Crystal & System & Theory & Remark & Transition-state energy (relative to the separated reactants) [eV] & Activation barrier (from the adsorbed state) [eV] \\
\hline
a-SiO$_{2}$ with an OH site density of 4.1 sites/nm² & reaction O-H* + Ru(EtCp)2 → O-Ru(EtCp)* + EtCpH (Ru(EtCp)2 = bis(ethylcyclopentadienyl)ruthenium) at a full inhibitor layer of (diethylamino)trimethylsilane (bound by SiMe3(NEt2) + H* → SiC3H9* + C4H11N; 2.8 per nm²), simulation cell cross-section 1.45 nm² & optB88-vdW//r2SCAN+rVV10 & not checked against measurements; from a constrained structure, not a true saddle; one patch of a glass that a learned potential made; the slab has a lower form & 4.59 & 5.45 \\